Compound; Case; Functional; Remark; Length of the new Cl-Sn bond in the product [Å]; Length of the new C-O bond in the product [Å]
clean rutile SnO2(110) surface; ligand transfer O* + COCl2 → O-COCl* + Cl*, which hands Cl to a top Sn atom (originally bonded to 5 O), A = 1.29 nm² per surface cell; r2SCAN+rVV10; sensitive to the slab's thickness; 2.35; 1.30